DFT results

crystal & case & method & remark & result \\
\hline
W-site-doped 2H-WSe$_2$ (P63/mmc) with an atomic ratio Ta/(W + Ta) of 4.17% (6.7×10²⁰ cm⁻³) & bulk layered crystal, periodic array of neutral dopants, at the undoped r2SCAN+rVV10 lattice, no spin-orbit coupling & r²SCAN on r²SCAN+rVV10 geometries & not checked against measurements; the sampled k-points may miss some valleys & penetration of the Fermi level into the valence band 0.259 eV; depth of E$_F$ below the CB edge 1.361 eV \\
W-site-doped 2H-WS$_2$ (P63/mmc) with an atomic ratio Nb/(W + Nb) of 3.12% (5.7×10²⁰ cm⁻³) & bulk layered crystal, periodic array of neutral dopants, at the undoped r2SCAN+rVV10 lattice, no spin-orbit coupling & TASK on r²SCAN+rVV10 geometries & not checked against measurements & penetration of the Fermi level into the valence band 0.339 eV; depth of E$_F$ below the CB edge 1.668 eV \\
heavily magnesium-doped InAs (F-43m, 1.1×10²¹ dopant atoms/cm³ on 6.25% of the indium sites) & periodic array of neutral dopants, at the undoped r2SCAN+rVV10 lattice, no spin-orbit coupling & LAK on r²SCAN geometries & not checked against measurements & penetration of the Fermi level into the valence band 0.255 eV; depth of E$_F$ below the CB edge 0.982 eV \\
4H-SiC (P63mc) with Ga on 2.78% of the Si sites (1.3×10²¹ cm⁻³) & periodic array of neutral dopants, site beside 4 C (hexagonal), at the undoped r2SCAN lattice, site symmetry 3m, no spin-orbit coupling & r²SCAN & not checked against measurements; another form is close in energy, and other methods may prefer it & Fermi level position below the VBM in a rigid-band model of the undoped host with the same number of holes 0.197 eV; electronic density of states at E$_F$ from the undoped band structure, held rigid with the same number of valence band holes 1e+22 per eV per cm³ \\